Simulation summary

crystal  method  remark  BDE_298 [kJ mol⁻¹]
gas-phase reaction Ge(EtCp)2 → Ge(EtCp) + EtCp  CCSD(T)//PBE0-D3(BJ)  not checked against measurements  269.8